Calculated properties

We ran r2SCAN on IrInS (Pmn2_1, no. 31) and found that its ρ_calc is 10.15 g cm⁻³, its energy above the lowest-energy combination of other phases is 74 meV atom⁻¹ and its cohesive energy is 4.56 eV/atom.